Computed values

| crystal | symmetry | case | theory | energy released on O2 uptake [eV per molecule] | first-step gravimetric O2 capacity [%] |
|---|---|---|---|---|---|
| ScNb3O6 | No. 182 | species: O2 | DFT (r2SCAN) | 7.47 | 7.6 |
| PbBi2Te2Se2 | No. 166 | species: O2 | HSE06+D3 | 3.39 | 3.1 |